r2SCAN gives Ba7ZrCa4Au4 (space group Cm) (middle pair) (remark: doubtful: the reference from which the result counts may be unsound) a pairwise interaction energy ΔE_int (positive = repulsive) of 0.019 eV.
LDA gives a sheet of InGaS2Se (space group Cmc21) (3 layers) (remark: doubtful: the cell may not be fully relaxed) an IP of 6.52 eV.
PBEsol+DMFT predicts that ZrNiGe (space group Pnma) has a calculated band gap E_g of 0.00 eV.
r2SCAN+SOC gives body-centered tetragonal Sn (space group I4/mmm) an average DOS within approximately ±0.2 eV of the Fermi level of 0.508 states/eV per atom and a ⟨v_F⟩ of 15.74 10⁵ m/s.
PBEsol+U predicts that Mg-site Cu in CaMgTi2O6 (space group R3) (1 in 4) has a net spin magnetic moment per cell of 0.999 μB and a largest local magnetic moment (spin contribution) of 0.563 μB.
HSE03 gives a (010) film of FePd5 (about 11 Å thick) an electron work function of 4.83 eV.
r2SCAN predicts that Fe5Ir (space group Cmmm) has an average DOS within approximately ±0.2 eV of the Fermi level of 0.459 states/eV per atom, a DOS spin polarization near E_F of -16.21 % and a largest local magnetic moment (spin contribution) of 2.794 μB.
r2SCAN+SOC predicts that Sn-site Ga in CaNi4Sn2 (space group I4/mcm) (1 in 8) has an average DOS within approximately ±0.4 eV of the Fermi level of 0.663 states/eV per atom.
r2SCAN+SOC predicts that a neutral vacancy on the Ga sublattice (5-fold site) in SrAu2Ga2 (space group P4/nmm) (30-atom cell) has an average DOS within approximately ±0.4 eV of the Fermi level of 0.420 states/eV per atom.
r2SCAN gives TlCdAsBr6(11-20) surface (space group P312) (10.4 Å film) a mean nearest-neighbour (NN) spacing of 2.597 angstrom, a film thickness (nucleus to nucleus) of 12.06 angstrom and a shortest interatomic distance of 2.355 angstrom.
r2SCAN+SOC gives VCo3 (space group Pm-3m) an average DOS within approximately ±0.4 eV of the Fermi level of 0.817 states/eV per atom.
GAM gives Sr3As2(100) surface (space group Immm) (13.7 Å film) an electron work function of 3.04 eV.
PBEsol predicts that Pd5Sn2 (space group C2/c) has an average DOS within approximately ±0.4 eV of the Fermi level of 0.383 states/eV per atom.
LDA gives neutral Pb on the Mg site (site 3 of 3) in Mg3Pb4S3Se4 (space group R3m) (42-atom cell) a calculated largest energy gap near the Fermi level of 0.388 eV and a calculated E_gap (HOMO-LUMO) of 0.388 eV.
r2SCAN gives oP10-CrB4(001) surface (7.1 Å film) a specific surface energy of 3.24 J/m2.
PBEsol predicts that ordered BaSe0.5Te0.5(001) surface (space group Pmmn) (9.6 Å film) has a specific surface energy of 0.54 J/m2.